compound	space group	theory	ΔEf [eV atom⁻¹]	experimental value
ceria (CeO2)	Fm-3m	DFT-r2SCAN	-3.72	formation enthalpy = -1088.7 kJ/mol (298 K)
tetragonal AcPdPbBi intermetallic	P4/nmm, tetragonal	DFT-PBE	-0.60	-
rutile SnO2	P42/mnm, tetragonal	r2SCAN+rVV10	-1.95	formation enthalpy = -138.8 kcal/mol (rutile)
Ba2BiInO6	I4/mmm	DFT-r2SCAN	-2.13	-
rhombohedral Lu9Sc3Ga20O48 (lutetium scandium gallium oxide)	R32, rhombohedral	DFT-r2SCAN	-2.77	-
tetragonal Pr2FeAl4Si2 (praseodymium iron aluminum silicide)	I4/mmm, tetragonal	DFT (LDA)	-0.54	-
orthorhombic ThPd2 intermetallic	Cmcm, orthorhombic	DFT-r2SCAN	-0.90	-
cubic Sc3InO (scandium indium oxide)	Pm-3m, cubic	DFT-r2SCAN	-1.61	-
P-phase NaNbO3	-	DFT-r2SCAN	-2.74	formation enthalpy = -1315.9 kJ/mol (298 K)
CsCl-type CsBr	-	r2SCAN+rVV10	-2.06	formation enthalpy = -405.8 kJ/mol (298 K)
B19 VPt	Pmma, orthorhombic	r2SCAN+rVV10	-0.67	-
trigonal GaAlPS	P-3m1, trigonal	optB86b-vdW	-0.70	-
tetragonal Al4GeAs2I2	I-4m2, tetragonal	r2SCAN+rVV10	-0.40	-
orthorhombic BeCN2	Pmc21, orthorhombic	r2SCAN+rVV10	-0.60	-
hexagonal SrZnSi (strontium zinc silicide)	P63/mmc, hexagonal	DFT-r2SCAN	-0.52	-
monoclinic AcSnI (actinium tin iodide)	C2/m, monoclinic	r2SCAN+rVV10	-1.17	-
tetragonal InSnO3F	P42/m, tetragonal	DFT-r2SCAN	-2.05	-
LiYGa4	P-6m2	DFT-PBE	-0.51	-
hexagonal Zr3Ti2Si3 (zirconium titanium silicide)	P63/mcm, hexagonal	DFT-r2SCAN	-0.89	-
tetragonal HfVMoGa4 intermetallic	I-4m2, tetragonal	DFT-r2SCAN	-0.35	-
BaCaSi2	Pmmn	DFT-PBE	-0.48	-
SrLa2S3F2	P4/nmm	DFT-r2SCAN	-3.16	-
CsCl-type RbH	-	r2SCAN+rVV10	-0.26	RbH (Fm-3m): formation enthalpy = -52.3 kJ/mol (single crystal, 298 K)
Na3FeO4	Fmm2	r2SCAN+U	-1.50	-